{"formula": "water attack on cluster-modeled SnO₂ (Sn(OH)₃-OSn(OH)₃) with Sn-O bond rupture in aqueous solution", "case": "no further explicit waters, etchant at 1 mol/L, hydrolysis", "xc": "PBE0-D3(BJ)/SMD//B3LYP-D4", "remark": "this method missed its lab check; the metal has fewer neighbors than in many solids, so may react far more easily than its film; the metal may hold too few waters; ωB97M-V's barriers on metals are below measured ones; forms with a further bridge, which can be much lower, were left out", "Gibbs energy barrier at 25 °C (largest rise from the reactants or any minimum reached first) [kJ/mol]": 32.7, "log10 of the Eyring rate per bond in s⁻¹ (25 °C, in pure water)": 7.1}
{"formula": "rupture of the Si–O linkage of SiF₃-OSi(OH)₃ (a molecular model of SiO₂) in water on attack by HO₂⁻ (whose O–O linkage stays intact)", "case": "3 further explicit waters, etchant at 1 mol/L, an alternative to the lowest path found, associative path", "xc": "ωB97M-V/SMD//B3LYP-D4", "remark": "this method missed its lab check; the vibrations don't confirm a saddle", "Gibbs energy barrier at 25 °C (largest rise from the reactants or any minimum reached first) [kJ/mol]": 58.6}
{"formula": "the aqueous cleavage of the In-O bond of In(OH)2(H2O)-OZn(OH)(H2O)2 (a cluster model of an oxide of In, Ga, Zn or Sn, such as IGZO or ITO) by H2O2 (keeping its O-O bond)", "case": "3 further explicit waters, etchant at 1 mol/L, a path on which the metal first binds the new group", "xc": "LC-ωPBE-D3(BJ)/SMD//B3LYP-D4", "remark": "this method missed its lab check; the metal has fewer neighbors than in many solids, so may react far more easily than its film; the metal may hold too few waters; ωB97M-V's barriers on metals are below measured ones; forms with a further bridge, which can be much lower, were left out", "Gibbs energy barrier at 25 °C (largest rise from the reactants or any minimum reached first) [kJ/mol]": 39.6, "log10 of the Eyring rate per bond in s⁻¹ (25 °C, 1 mol/L of etchant)": 5.9}
{"formula": "the aqueous cleavage of the Si-O bond of Si(OH)3-OTi(OH)3 (a cluster model of a silicate of Ti) by HF with H3O⁺", "case": "3 further explicit waters, etchant at 1 mol/L, its parts already together, an alternative to the lowest path found, associative path", "xc": "PBE0-D3(BJ)/SMD//B3LYP-D4", "remark": "this method missed its lab check; the metal has fewer neighbors than in many solids, so may react far more easily than its film; the metal may hold too few waters; forms with a further bridge, which can be much lower, were left out", "Gibbs energy barrier at 25 °C (largest rise from the reactants or any minimum reached first) [kJ/mol]": 41.8}
{"formula": "the aqueous cleavage of the Si-N bond of SiF3-NHSiH3 (a cluster model of silicon nitride) by H2PO4⁻", "case": "3 further explicit waters, etchant at 1 mol/L, an alternative to the lowest path found, associative path", "xc": "PBE0-D3(BJ)/SMD//B3LYP-D4", "remark": "this method missed its lab check; ωB97M-V's Si-N barriers are far below those from measured etch rates", "Gibbs energy barrier at 25 °C (largest rise from the reactants or any minimum reached first) [kJ/mol]": 37.8}
{"formula": "cleavage of the Si–Si bond in the Si cluster model SiH₂(OH)-SiH₃ by HF in water", "case": "3 further explicit waters, etchant at 1 mol/L, an alternative to the lowest path found, associative path", "xc": "r2SCAN-D4/SMD//B3LYP-D4", "remark": "this method missed its lab check", "Gibbs energy barrier at 25 °C (largest rise from the reactants or any minimum reached first) [kJ/mol]": 84.3}
{"formula": "the aqueous cleavage of the Si-O bond of Si(OH)3-OH by water", "case": "3 further explicit waters, in pure water, associative path", "xc": "ωB97M-V/SMD//B3LYP-D4", "remark": "this method missed its lab check", "Gibbs energy barrier at 25 °C (largest rise from the reactants or any minimum reached first) [kJ/mol]": 93.1, "log10 of the Eyring rate per bond in s⁻¹ (25 °C, in pure water)": -3.5}
{"formula": "the aqueous cleavage of the Si-N bond of Si(NH2)3-NHSiH3 (a cluster model of silicon nitride) by OH⁻", "case": "3 further explicit waters, etchant at 1 mol/L, associative path", "xc": "ωB97M-V/C-PCM//B3LYP-D4", "remark": "this method missed its lab check; ωB97M-V's Si-N barriers are far below those from measured etch rates", "Gibbs energy barrier at 25 °C (largest rise from the reactants or any minimum reached first) [kJ/mol]": 77.7, "log10 of the Eyring rate per bond in s⁻¹ (25 °C, 1 mol/L of etchant)": -0.8}
{"formula": "aqueous Ge–Si oxidation reaction between H₂O₂ and the Ge(GeH₃)(SiH₃)(OH)–SiH₃ molecular cluster model of SiGe", "case": "3 further explicit waters, etchant at 1 mol/L, multistep oxidation", "xc": "PBE0-D3(BJ)/SMD//B3LYP-D4", "remark": "this method missed its lab check; ωB97M-V's barriers for Ge and SiGe are far above those from measured etch rates", "Gibbs energy barrier at 25 °C (largest rise from the reactants or any minimum reached first) [kJ/mol]": 78.9, "log10 of the Eyring rate per bond in s⁻¹ (25 °C, 1 mol/L of etchant)": -1.0}
{"formula": "the aqueous cleavage of the Si-H bond of Si(SiH3)(PH2)(OH)-H (a cluster model of silicon with phosphorus) by F⁻", "case": "3 further explicit waters, etchant at 1 mol/L, associative path", "xc": "LC-ωPBE-D3(BJ)/SMD//B3LYP-D4", "remark": "this method missed its lab check; rough, as its top isn't a saddle", "Gibbs energy barrier at 25 °C (largest rise from the reactants or any minimum reached first) [kJ/mol]": 95.8, "log10 of the Eyring rate per bond in s⁻¹ (25 °C, 1 mol/L of etchant)": -4.0}
{"formula": "breaking of the Ge-O bond in a cluster model of SiGe oxide, Ge(OH)₃-OSi(OH)₃, on reaction with H₃PO₄ in the aqueous phase", "case": "3 further explicit waters, etchant at 1 mol/L, an alternative to the lowest path found, associative path", "xc": "ωB97M-V/C-PCM//B3LYP-D4", "remark": "this method missed its lab check", "Gibbs energy barrier at 25 °C (largest rise from the reactants or any minimum reached first) [kJ/mol]": 40.4}
{"formula": "Ge(SiH₃)₂(OH)-H + HF (Ge-H cleavage in water, SiGe cluster model)", "case": "3 further explicit waters, etchant at 1 mol/L, an alternative to the lowest path found, direct path with no adduct", "xc": "PBE0-D3(BJ)/SMD//B3LYP-D4", "remark": "this method missed its lab check; ωB97M-V's barriers for Ge and SiGe are far above those from measured etch rates", "Gibbs energy barrier at 25 °C (largest rise from the reactants or any minimum reached first) [kJ/mol]": 119.5}
{"formula": "aqueous cleavage of the Si-O bond of Si(CH(CH3)2)(OH)2-OSiH3 (a cluster model of a low-k film or a silane's monolayer) by HF with H3O⁺", "case": "3 further explicit waters, etchant at 1 mol/L, its parts already together, an alternative to the lowest path found, associative path", "xc": "PBE0-D3(BJ)/SMD//B3LYP-D4", "remark": "this method missed its lab check", "Gibbs energy barrier at 25 °C (largest rise from the reactants or any minimum reached first) [kJ/mol]": 75.6}
{"formula": "Si–O bond scission in Si(OSiH₃)₂Cl-OSiH₃, a molecular model of SiO₂, via acidic hydrolysis with H₃O⁺ in water", "case": "3 further explicit waters, etchant at 1 mol/L, associative path", "xc": "PBE0-D3(BJ)/SMD//B3LYP-D4", "remark": "this method missed its lab check; a lower path may exist; probably too high, as the hydronium must stay beside the bond", "Gibbs energy barrier at 25 °C (largest rise from the reactants or any minimum reached first) [kJ/mol]": 118.5, "log10 of the Eyring rate per bond in s⁻¹ (25 °C, 1 mol/L of etchant)": -8.0}
{"formula": "F⁻-induced Si–O bond scission in the SiO₂ model cluster SiF₃-OSi(OH)F₂ in water", "case": "3 further explicit waters, etchant at 1 mol/L, an alternative to the lowest path found, associative path", "xc": "ωB97M-V/C-PCM//B3LYP-D4", "remark": "this method missed its lab check; rough, as a constrained structure stands in for a saddle; the vibrations don't confirm a saddle", "Gibbs energy barrier at 25 °C (largest rise from the reactants or any minimum reached first) [kJ/mol]": 44.4}
{"formula": "Ge-Si bond oxidation in an aqueous medium with HO₂⁻ as the oxidant (SiGe represented by a GeH(GeH₃)₂-SiH₃ cluster)", "case": "3 further explicit waters, etchant at 1 mol/L, an alternative to the lowest path found, multistep oxidation", "xc": "PBE0-D3(BJ)/SMD//B3LYP-D4", "remark": "this method missed its lab check; ωB97M-V's barriers for Ge and SiGe are far above those from measured etch rates", "Gibbs energy barrier at 25 °C (largest rise from the reactants or any minimum reached first) [kJ/mol]": 44.9}